Q: What does r2SCAN shifted to the HSE06 gap give for tetragonal zinc thiogallate (ZnGa₂S₄) (space group P4̄2m, #111)?
A: The direct absorption onset at α = 1 μm⁻¹ is 3.24 eV, the computed blueshift of the absorption onset from the bandgap is 0.07 eV, the direct absorption onset at α = 10 μm⁻¹ is 4.19 eV, the absorption coefficient at 589 nm from direct transitions is 0.00 per μm and the ideal solar cell efficiency for a 0.5 μm thick absorber with direct absorption only is 2.5 %.

Q: What does r2SCAN+rVV10 shifted to the HSE06 gap give for monoclinic (HCl)(HI) (space group Cm, #8)?
A: The direct absorption onset at α = 1 μm⁻¹ is 5.58 eV, the computed blueshift of the absorption onset from the bandgap is 0.65 eV, the direct absorption onset at α = 10 μm⁻¹ is 6.27 eV, the absorption coefficient at 589 nm from direct transitions is 0.00 per μm and the ideal solar cell efficiency for a 0.5 μm thick absorber with direct absorption only is 0.0 %.

Task: estimate the r2SCAN+U shifted to the HSE06 gap result for MgMn2O4 (space group I41/a).
Answer: direct absorption onset at α = 1 μm⁻¹ 2.91 eV, computed blueshift of the absorption onset from the bandgap 0.15 eV, direct absorption onset at α = 10 μm⁻¹ 3.20 eV, absorption coefficient at 589 nm from direct transitions 0.00 per μm and ideal solar cell efficiency for a 0.5 μm thick absorber with direct absorption only 5.3 %

Task: estimate the r2SCAN+rVV10 shifted to the HSE06 gap result for triclinic NaHgBr₃ (space group P1̄, #2).
Answer: direct absorption onset at α = 1 μm⁻¹ 3.34 eV, computed blueshift of the absorption onset from the bandgap 0.19 eV, direct absorption onset at α = 10 μm⁻¹ 3.86 eV, absorption coefficient at 589 nm from direct transitions 0.00 per μm and ideal solar cell efficiency for a 0.5 μm thick absorber with direct absorption only 1.9 %

Task: estimate the r2SCAN shifted to the HSE06 gap result for tetragonal GaAlTeO₆ (space group P4₂nm, #102).
Answer: direct absorption onset at α = 1 μm⁻¹ 4.54 eV, computed blueshift of the absorption onset from the bandgap 0.85 eV, direct absorption onset at α = 10 μm⁻¹ 5.59 eV, absorption coefficient at 589 nm from direct transitions 0.00 per μm and ideal solar cell efficiency for a 0.5 μm thick absorber with direct absorption only 0.0 %

Q: What does r2SCAN shifted to the HSE06 gap give for trigonal RbKTcF₆ (space group P3̄1c, #163)?
A: The direct absorption onset at α = 1 μm⁻¹ is 5.94 eV, the computed blueshift of the absorption onset from the bandgap is 1.50 eV, the direct absorption onset at α = 10 μm⁻¹ is 7.15 eV, the absorption coefficient at 589 nm from direct transitions is 0.00 per μm and the ideal solar cell efficiency for a 0.5 μm thick absorber with direct absorption only is 0.0 %.

Task: estimate the r2SCAN+rVV10 shifted to the HSE06 gap result for monoclinic Zn₂PaBr₈ (space group C2/m, #12).
Answer: direct absorption onset at α = 1 μm⁻¹ 4.24 eV, computed blueshift of the absorption onset from the bandgap 0.98 eV, direct absorption onset at α = 10 μm⁻¹ 5.97 eV, absorption coefficient at 589 nm from direct transitions 0.00 per μm and ideal solar cell efficiency for a 0.5 μm thick absorber with direct absorption only 0.1 %

Q: What does r2SCAN shifted to the HSE06 gap give for triclinic AgPd(IO₃)₃ (space group P1̄, #2)?
A: The direct absorption onset at α = 1 μm⁻¹ is 3.37 eV, the computed blueshift of the absorption onset from the bandgap is 0.06 eV, the direct absorption onset at α = 10 μm⁻¹ is 4.54 eV, the absorption coefficient at 589 nm from direct transitions is 0.00 per μm and the ideal solar cell efficiency for a 0.5 μm thick absorber with direct absorption only is 1.7 %.

Task: estimate the r2SCAN shifted to the HSE06 gap result for Rb2BaP2O7 (space group R32).
Answer: direct absorption onset at α = 1 μm⁻¹ 7.41 eV, computed blueshift of the absorption onset from the bandgap 1.46 eV, direct absorption onset at α = 10 μm⁻¹ 7.88 eV, absorption coefficient at 589 nm from direct transitions 0.00 per μm and ideal solar cell efficiency for a 0.5 μm thick absorber with direct absorption only 0.0 %

Q: What does r2SCAN shifted to the HSE06 gap give for K2Bi(IO3)5 (space group Aem2)?
A: The direct absorption onset at α = 1 μm⁻¹ is 4.40 eV, the computed blueshift of the absorption onset from the bandgap is 0.10 eV, the direct absorption onset at α = 10 μm⁻¹ is 4.70 eV, the absorption coefficient at 589 nm from direct transitions is 0.00 per μm and the ideal solar cell efficiency for a 0.5 μm thick absorber with direct absorption only is 0.0 %.

Task: estimate the r2SCAN shifted to the HSE06 gap result for monoclinic Cu₂Mg₁₁O₁₃ (space group C2/m, #12).
Answer: direct absorption onset at α = 1 μm⁻¹ 3.66 eV, computed blueshift of the absorption onset from the bandgap 0.05 eV, direct absorption onset at α = 10 μm⁻¹ 3.68 eV, absorption coefficient at 589 nm from direct transitions 0.00 per μm and ideal solar cell efficiency for a 0.5 μm thick absorber with direct absorption only 0.6 %

Task: estimate the r2SCAN+rVV10 shifted to the HSE06 gap result for monoclinic C₁₆H₁₆ClNO₄ (space group Cc, #9).
Answer: direct absorption onset at α = 1 μm⁻¹ 3.98 eV, computed blueshift of the absorption onset from the bandgap 0.01 eV, direct absorption onset at α = 10 μm⁻¹ 3.98 eV, absorption coefficient at 589 nm from direct transitions 0.00 per μm and ideal solar cell efficiency for a 0.5 μm thick absorber with direct absorption only 0.0 %

Task: estimate the r2SCAN+rVV10 shifted to the HSE06 gap result for trigonal CsTlSnCl₆ (space group P312, #149).
Answer: direct absorption onset at α = 1 μm⁻¹ 3.84 eV, computed blueshift of the absorption onset from the bandgap 0.14 eV, direct absorption onset at α = 10 μm⁻¹ 3.92 eV, absorption coefficient at 589 nm from direct transitions 0.00 per μm and ideal solar cell efficiency for a 0.5 μm thick absorber with direct absorption only 0.2 %

Q: What does r2SCAN shifted to the HSE06 gap give for tetragonal KCaHF₂ (space group P4/mmm, #123)?
A: The direct absorption onset at α = 1 μm⁻¹ is 6.16 eV, the computed blueshift of the absorption onset from the bandgap is 0.50 eV, the direct absorption onset at α = 10 μm⁻¹ is 6.44 eV, the absorption coefficient at 589 nm from direct transitions is 0.00 per μm and the ideal solar cell efficiency for a 0.5 μm thick absorber with direct absorption only is 0.0 %.

Q: What does r2SCAN shifted to the HSE06 gap give for monoclinic KAl₅S₈ (space group C2/m, #12)?
A: The direct absorption onset at α = 1 μm⁻¹ is 3.72 eV, the computed blueshift of the absorption onset from the bandgap is 0.50 eV, the direct absorption onset at α = 10 μm⁻¹ is 4.23 eV, the absorption coefficient at 589 nm from direct transitions is 0.00 per μm and the ideal solar cell efficiency for a 0.5 μm thick absorber with direct absorption only is 0.5 %.

Q: What does r2SCAN shifted to the HSE06 gap give for K(IF5)2(HF2) (space group I4/mcm)?
A: The direct absorption onset at α = 1 μm⁻¹ is 6.52 eV, the computed blueshift of the absorption onset from the bandgap is 0.08 eV, the direct absorption onset at α = 10 μm⁻¹ is 6.69 eV, the absorption coefficient at 589 nm from direct transitions is 0.00 per μm and the ideal solar cell efficiency for a 0.5 μm thick absorber with direct absorption only is 0.0 %.